Computed values

Li₂In₂SiSe₆ (Cc) by r2SCAN+rVV10 with HSE06 band edges -> p-type doping limit above the VBM 0.52 eV, n-type Fermi-level limit below the conduction band edge 0.23 eV
Tm₄O₄(BO₃)Cl (P2₁/c) by r2SCAN with HSE06 band edges -> p-type doping limit above the VBM 1.18 eV, n-type Fermi-level limit below the conduction band edge 1.16 eV
Zn₂SiO₄ phase II by r2SCAN with HSE06 band edges -> p-type doping limit above the VBM 1.05 eV, n-type Fermi-level limit below the conduction band edge -0.51 eV
Mg₃ZnO₄ (Pm3̄m) by r2SCAN with HSE06 band edges -> p-type doping limit above the VBM -0.25 eV, n-type Fermi-level limit below the conduction band edge 0.79 eV
CdZn7Se8 (F-43m) by r2SCAN with HSE06 band edges -> p-type doping limit above the VBM -0.32 eV, n-type Fermi-level limit below the conduction band edge -0.16 eV
Cu₂HgSiTe₂S₂ (C2) by r2SCAN with HSE06 band edges -> p-type doping limit above the VBM -0.23 eV, n-type Fermi-level limit below the conduction band edge 0.63 eV
Ga2TeS2 (I41md) by r2SCAN+rVV10 with HSE06 band edges -> p-type doping limit above the VBM 0.10 eV, n-type Fermi-level limit below the conduction band edge 0.40 eV
ScAlCO (P6₃mc) by r2SCAN with HSE06 band edges -> p-type doping limit above the VBM 0.30 eV, n-type Fermi-level limit below the conduction band edge -0.58 eV
MgCN₂ (R3̄m) by r2SCAN with HSE06 band edges (remark: only lower bounds) -> p-type doping limit above the VBM 1.26 eV, n-type Fermi-level limit below the conduction band edge 0.82 eV
Rb₂Bi₂(SeO₃)₃F₂ (Cm) by r2SCAN with HSE06 band edges -> p-type doping limit above the VBM 1.16 eV
Pb₅O₄(SO₄) (P2₁/c) by r2SCAN with HSE06 band edges -> p-type doping limit above the VBM 0.98 eV
InAl₂P₃ (Cc) by r2SCAN with HSE06 band edges -> p-type doping limit above the VBM -0.10 eV, n-type Fermi-level limit below the conduction band edge -0.49 eV
CdZn3S4 (P-43m) by r2SCAN with HSE06 band edges -> p-type doping limit above the VBM -0.16 eV, n-type Fermi-level limit below the conduction band edge -0.09 eV
half-Heusler ScNiBi by r2SCAN with HSE06 band edges -> p-type doping limit above the VBM -1.25 eV, n-type Fermi-level limit below the conduction band edge -0.59 eV
InAsSe3 (Cmc21) by r2SCAN+rVV10 with HSE06 band edges -> p-type doping limit above the VBM 0.03 eV, n-type Fermi-level limit below the conduction band edge 0.30 eV
Ba₂ZnSb₂ (Ibam) by r2SCAN+rVV10 with HSE06 band edges -> p-type doping limit above the VBM -0.42 eV, n-type Fermi-level limit below the conduction band edge 0.05 eV
CdZnTe₂ (R3m) by r2SCAN+rVV10 with HSE06 band edges -> p-type doping limit above the VBM -0.42 eV, n-type Fermi-level limit below the conduction band edge 0.02 eV
Cu₂BeSiS₄ (I4̄2m) by r2SCAN with HSE06 band edges -> p-type doping limit above the VBM 0.17 eV, n-type Fermi-level limit below the conduction band edge 1.88 eV
Cu₂InAlSe₄ (I4̄) by r2SCAN with HSE06 band edges -> p-type doping limit above the VBM -0.14 eV, n-type Fermi-level limit below the conduction band edge 0.40 eV
BaMgTe₂ (Pnma) by r2SCAN+rVV10 with HSE06 band edges (remark: only lower bounds) -> p-type doping limit above the VBM -0.26 eV, n-type Fermi-level limit below the conduction band edge 0.01 eV
SrZn₂(AsO₄)₂ (P2₁/c) by r2SCAN with HSE06 band edges (remark: only lower bounds) -> p-type doping limit above the VBM 1.84 eV, n-type Fermi-level limit below the conduction band edge 0.44 eV
6H-ZnS by r2SCAN with HSE06 band edges -> p-type doping limit above the VBM -0.33 eV, n-type Fermi-level limit below the conduction band edge 0.18 eV
SrCu2GeS4 (P3221) by r2SCAN with HSE06 band edges -> p-type doping limit above the VBM -0.22 eV, n-type Fermi-level limit below the conduction band edge 1.13 eV
KS₂O₃ (Cc) by r2SCAN with HSE06 band edges (remark: only lower bounds) -> p-type doping limit above the VBM 0.94 eV, n-type Fermi-level limit below the conduction band edge 2.41 eV
ZnRh₂O₄ (Fd3̄m) by r2SCAN with HSE06 band edges -> p-type doping limit above the VBM -1.08 eV, n-type Fermi-level limit below the conduction band edge 1.00 eV
Zr₂Pt₂GaSb (I4̄2d) by r2SCAN with HSE06 band edges -> p-type doping limit above the VBM 0.30 eV, n-type Fermi-level limit below the conduction band edge 0.02 eV
BaGa₂Ge₂O₈ (P2₁/c) by r2SCAN with HSE06 band edges (remark: only lower bounds) -> p-type doping limit above the VBM 2.40 eV, n-type Fermi-level limit below the conduction band edge 0.47 eV
ZnIn₂SnP₄ (I4̄2m) by r2SCAN with HSE06 band edges -> p-type doping limit above the VBM 0.37 eV, n-type Fermi-level limit below the conduction band edge 0.18 eV
Mg₃MoN₄ (Pmn2₁) by r2SCAN with HSE06 band edges (remark: only lower bounds) -> p-type doping limit above the VBM 1.15 eV, n-type Fermi-level limit below the conduction band edge -0.02 eV
Cu₂ZnGeTe₃S (Cm) by r2SCAN+rVV10 with HSE06 band edges -> p-type doping limit above the VBM -0.28 eV, n-type Fermi-level limit below the conduction band edge 0.19 eV
Sb₂Te₂S (R3̄m) by r2SCAN+rVV10 with HSE06 band edges -> p-type doping limit above the VBM -0.33 eV, n-type Fermi-level limit below the conduction band edge 0.08 eV
Ca₅Al₂Sb₆ (Pbam) by r2SCAN+rVV10 with HSE06 band edges -> p-type doping limit above the VBM -0.55 eV, n-type Fermi-level limit below the conduction band edge -0.39 eV